First-principles data

| formula | symmetry | system | theory | remark | net spin within the atom's Voronoi cell [electrons] |
|---|---|---|---|---|---|
| monoclinic HfO2 | P21/c | La on Hf's site next to Si on Hf's site, charge 0, spin 1/2, about C1 symmetry, nucleus: Si with 5 O at 1.67 to 1.84 Å, part of the defect, 2.99 Å from the atom with the most spin | DD-PBE0 on HSE06 geometries | a lower, rearranged state exists | -0.003 |
| 4H-SiC | P63mc | Tc on Si's site, 4H polytype, charge 0, spin 1/2, on the quasi-cubic site of Si, about C1 symmetry, nucleus: Si with 4 C at 1.87 to 1.89 Å, 3.1 Å from the atom with the most spin | DD-PBE0 on HSE06 geometries | - | 0.009 |